DFT results

- the product complex of the gas-phase ligand exchange Ga(C2H5)(CH3)2 + Zn(C2H5)2 → Ga(C2H5)2(CH3) + Zn(C2H5)(CH3), singlet: ωB97X-D3(BJ) zinc–carbon distance for the bond that the reaction forms 2.00 Å, Mayer bond order of the Zn–C bond formed in the reaction 0.95